Simulation summary

Formula; Case; Method; Remark; Lower-bound log₁₀ uptake-rate ratio, Si₃N₄/SiO₂, at 150 °C; Lower-bound log₁₀ uptake-rate ratio, Si₃N₄/SiO₂, at 250 °C; Lower-bound log₁₀ uptake-rate ratio, Si₃N₄/SiO₂, at 350 °C; Upper-bound log10 uptake-rate ratio Si₃N₄/SiO₂ at 150 °C; Upper-bound log10 uptake-rate ratio Si₃N₄/SiO₂ at 250 °C; Upper-bound log10 uptake-rate ratio Si₃N₄/SiO₂ at 350 °C
amorphous Si₃N₄ with 4.3 NH₂/nm² and 4.3 NH/nm² vs amorphous SiO₂ with 4.1 OH/nm²; initial uptake of (benzene)(1,3-cyclohexadiene)ruthenium with no inhibitor, partial pressure of the precursor: 10 Pa; transition-state theory on optB88-vdW//r2SCAN+rVV10 (no better than guessing on published processes); "r2SCAN+rVV10 missed its lab check on sticking probabilities; first steps on ideal surfaces, not a film's selectivity; one patch of a glass that a learned potential made; the limits are for a further step that takes 1 s or no time; the slab has a lower form; this approach missed its lab check on selectivity; uptake on Si3N4 may be too low; uptake on SiO2 may be too low"; -17.1; -16.9; -15.6; -10.7; -5.9; -2.6